First-principles data

crystal, symmetry, case, functional, result
AgInSe2, R-3m, -, HSE, "near-Fermi-level density of states (DOS, window half-width ≈ 0.4 eV) 0.230 states/eV per atom"
tetragonal NbIr, P4/mmm, "Ag substituting for Nb, 1-in-16 replacement", r²SCAN, "near-Fermi-level density of states (DOS, window half-width ≈ 0.4 eV) 0.776 states/eV per atom"
tetragonal Sr4Au3Bi, I4/mmm, "neutral vacant Sr site, supercell of 32 atoms", r²SCAN, "near-Fermi-level density of states (DOS, window half-width ≈ 0.4 eV) 0.421 states/eV per atom"
cubic HfCoNi4, F-43m, -, HSE, "near-Fermi-level density of states (DOS, window half-width ≈ 0.4 eV) 0.378 states/eV per atom; degree of spin polarisation around E_F -24.16 %; maximum local spin moment 1.911 Bohr magnetons"